Calculated properties

Within harmonic transition-state theory on rev-vdW-DF2, the reaction RhCp(CO)2* → Rh(cyclo[CCHCHCHCH])(CO)2* + H* on Rh(111) precovered with 12.7 H per nm² (1.57 nm² of surface per periodic cell) (remark: this method missed its lab check on clean surfaces' barriers; may be too fast, as any rise to the separated fragments isn't counted) is found to have a log10 k_fwd (s⁻¹) at 200 °C of 1.0, a log10 k_fwd (s⁻¹) at 300 °C of 3.1, a log10 k_fwd (s⁻¹) at 400 °C of 4.6 and a common logarithm of the reaction probability per surface collision from the gas phase at 300 °C, layer blocking not included of 0.0.

the reaction BF* → B* + F* on Ir(111) was studied in harmonic transition-state theory on r2SCAN+rVV10//rev-vdW-DF2 (remark: the same calculation in rev-vdW-DF2 missed its lab check on barriers), where its log10 k_fwd (s⁻¹) at 200 °C equals -14.8, its log10 k_fwd (s⁻¹) at 300 °C equals -10.0, its log10 k_fwd (s⁻¹) at 400 °C equals -6.6 and its log10 of the reverse reaction rate per site in s⁻¹ at unit coverages and 300 °C equals 8.1.

Within harmonic transition-state theory on rev-vdW-DF2, Co(CH2CHCH2)(a) → Co(a) + CH2CHCH2(a) on the CoAl(110) surface terminated by both Al and Co (remark: this method missed its lab check on barriers; the program warned about an electronic state; the saddle has no imaginary mode on a rigid slab) is found to have a log10 k_fwd (s⁻¹) at 200 °C of 5.4, a log10 k_fwd (s⁻¹) at 300 °C of 6.5, a log10 k_fwd (s⁻¹) at 400 °C of 7.3 and a log10 of the reverse reaction rate per site in s⁻¹ at unit coverages and 300 °C of 6.5.

Within harmonic transition-state theory on r2SCAN+rVV10//rev-vdW-DF2, the bond-breaking step MoCl4* → MoCl3* + Cl* on boron-precovered molybdenum (110), 23.2 B nm⁻² (1.12 nm² of surface per periodic cell) (remark: the same calculation in rev-vdW-DF2 missed its lab check on clean surfaces' barriers; an adsorbed state may be short-lived; the barrier may be too low, as DFT didn't follow the whole path; may be too fast, as any rise to the separated fragments isn't counted) is found to have a log10 k_fwd (s⁻¹) at 200 °C of 3.0, a log10 k_fwd (s⁻¹) at 300 °C of 4.8 and a log10 k_fwd (s⁻¹) at 400 °C of 6.1.